r2SCAN+rVV10 on rescaled rev-vdW-DF2 geometries gives Pt in place of one Si atom 0.3 Å below the Si-terminated C49-TiSi2(021) surface (axes a < c < b) (remark: the same calculation in rev-vdW-DF2 missed its lab check on pure metals; the real surface would probably be partly covered by its own adatoms) a reaction energy ΔE for host + Pt(s) → Pt-substituted host + Si(s) of -0.49 eV and an energy change on moving the impurity to this site from an equivalent site 5.1 Å below the surface of -0.19 eV.

PBE0-D3(BJ)//ωB97X-D3(BJ) gives the gas-phase dissociative ionization e⁻ + RuH(hfac)(CO)2 → RuH(hfac)(CO) + CO⁺ + 2 e⁻ (hfac: hexafluoroacetylacetonato) (remark: not checked against measurements) a 0 K thermochemical threshold energy of 16.46 eV.

HSE06 on r2SCAN geometries gives an O atom (bonded to 1 In and 2 Ga; 3.62 Å from the defect) at interstitial H (charge -1; as H on metal; nearest metals In at 1.8 Å, In at 2.0 Å, Ga at 2.8 Å, Ga at 2.8 Å and In at 3.2 Å) in amorphous In-Ga mixed oxide with a molar In-to-Ga ratio of 1:5 (remark: such values missed their lab check; a learned potential made the glass; usually not the lowest form at this charge; includes a lasting rearrangement of the glass) a ¹⁷O quadrupole coupling constant (C_Q) of 5.46 MHz.

HSE06 on r2SCAN geometries gives O_As at the Ga core of the perfect 60° dislocation in GaAs (space group F-43m) (Burgers vector 1/2⟨110⟩, line along ⟨110⟩, glide plane (111), core structure: glide set, with a 5/7 ring and a single period, one defect per 16.0 Å of line) (remark: not checked against measurements; includes the potential of a charged line, which depends on the cell) a (+1/-1) transition level above the bulk valence band maximum for the defect at the dislocation core of 0.43 eV.

ωB97M-V//r2SCAN+rVV10 predicts that the etch step (*AsF)(*F)2InF → the surface without it + InF3(g) (InF3 leaving; once the site has reacted with 3 F2) on clean InAs(110) surface (cell area 1.57 nm²) (remark: not checked against measurements; it's only for a move to another site) has a ΔE to the adsorbed final state, prior to desorption of 0.00 eV.

DD-PBE0 gives vacant O site in amorphous In–Zn oxide (In:Zn = 1:3) (structure 2, 153 atoms per cell, EF = EC, μ = ½E(O2)) (remark: a learned potential made the glass; not checked against measurements; corrected for the glass's own relaxation) an E_form (q = +2, most stable site) of 2.20 eV.

PBE0-D3(BJ)//ωB97X-D3(BJ) gives the gas-phase protolysis W(CH3)6 + HCl → W(CH3)5Cl + CH4 (remark: the same calculation in ωB97M-V missed its lab check on transition metals' reaction enthalpies) a molar reaction enthalpy ΔrH at T = 298 K of -156.5 kJ/mol.

r2SCAN+rVV10 predicts that the (11-20) surface of wurtzite (P63mc) ZnO (at a water chemical potential of -1.0 eV relative to the isolated molecule at 0 K, lowest termination found) (remark: not checked against measurements) has an areal density of H2O of 6.9 H2O per nm².

HSE06 (relaxed in HSE06) gives interstitial O in amorphous InGaZnO4 of low density (4.75 g/cm³) (remark: a learned potential made the glass; not checked against measurements; a lower hop is often missed) a standard deviation over sites of the lowest single-hop barrier (charge -2, the spare oxide ion moves on) of 0.26 eV.

transition-state theory on RPBE with PBEsol's prefactor predicts that Ti/V(110), single adatom at a close-packed step (remark: the same calculation in r2SCAN+rVV10 missed its lab check on barriers) has a jump rate per path over the step edge to the lower terrace at 25 °C of 3.6e-07 s⁻¹, a jump rate per path over the step edge to the lower terrace at 100 °C of 0.0023 s⁻¹, a jump rate per path over the step edge to the lower terrace at 250 °C of 51 s⁻¹ and a jump rate per path over the step edge to the lower terrace at 400 °C of 13000 s⁻¹.

PBEsol (partly with r2SCAN force constants) + T-matrix and Boltzmann transport gives interstitial Cr in diamond-cubic Ge (space group Fd-3m) (charge +1, 5 unpaired electrons, no free-carrier scattering, 1e20 defects/cm³) (remark: the same calculation in r2SCAN missed its lab check on dopants that give free carriers; leaves out scattering by the defect's spin or reorientation; the host's gap nearly or wholly closes in this functional; rough, as an atom is too loosely held to be harmonic; sensitive to a small gap between the defect's levels) a mean inverse phonon lifetime at 0.5 THz from defect-induced force-constant changes alone of 0.11 ns⁻¹, a mean inverse phonon lifetime at 1 THz from defect-induced force-constant changes alone of 3.3 ns⁻¹, a mean inverse phonon lifetime at 1.5 THz from defect-induced force-constant changes alone of 150 ns⁻¹, a mean inverse phonon lifetime at 2 THz from defect-induced force-constant changes alone of 74 ns⁻¹, a mean inverse phonon lifetime at 3 THz from defect-induced force-constant changes alone of 43 ns⁻¹ and a mean inverse phonon lifetime at 4 THz from defect-induced force-constant changes alone of 35 ns⁻¹.

HSE06 on r2SCAN geometries predicts that an O atom (bonded to 2 In and 1 Zn; 3.11 Å from the defect) at an O vacancy (charge 0; the missing O was bonded to 2 In and 1 Zn; nearest metals In at 1.7 Å, In at 1.9 Å, Zn at 2.0 Å, Zn at 2.9 Å and Ga at 3.6 Å) in amorphous 2:1:2 indium-gallium-zinc oxide (remark: such values missed their lab check; a learned potential made the glass) has a ¹⁷O quadrupole coupling constant (C_Q) of 4.67 MHz.

TASK gives a V_O carrying 2 extra H atoms near the amorphous SiO2/orthorhombic Hf0.5Zr0.5O2(100) interface (located 3.0 Å inside the orthorhombic Hf0.5Zr0.5O2 layer from interface 1) (remark: one site in one model; the same calculation in HSE06 missed its lab check) a defect charge transition energy (+2/0) above the valence band edge of orthorhombic Hf0.5Zr0.5O2 of 2.99 eV, a defect charge transition energy (0/-1) above the valence band edge of orthorhombic Hf0.5Zr0.5O2 of 4.80 eV and a defect charge transition energy (-1/-2) above the valence band edge of orthorhombic Hf0.5Zr0.5O2 of 4.81 eV.

DD-r2SCAN gives the C–Si complex (C_O–Si_Hf) in monoclinic HfO2 (space group P2_1/c) (on O bonded to 3 Hf at 2.08 Å on average, magnetization 1 μB per cell at charge +3 and 0 μB per cell at charge +2) (remark: it has rearranged away from the named sites; the host also self-traps holes; such values missed their lab check) a PL FWHM (0 K, hole capture, initial charge +2) of 0.62 eV.

ωB97M-V//ωB97X-D3(BJ) predicts that gaseous SbMe2(OSiMe3) (name: dimethyl(trimethylsiloxo)antimony) (remark: not checked against measurements) has an IP_vert of 8.51 eV and an ionization energy (adiabatic) of 8.00 eV.

hybrid DFT (HSE06) predicts that the Ti–H complex (Ti_Si–H_i) in beta-Si3N4 (space group P6_3/m) (lowest-energy configuration for each charge state) (remark: the supercell may bias an open shell's anisotropy; not checked against measurements) has a lowest principal value of the force dipole tensor at defect charge q = 0 (positive when it dilates the crystal) of 8.6 eV, a second-largest principal component of the elastic dipole tensor for charge state 0 (positive if the defect expands the lattice) of 20.2 eV and a largest eigenvalue of the defect force-dipole tensor at charge 0 (positive when the defect expands the lattice) of 21.3 eV.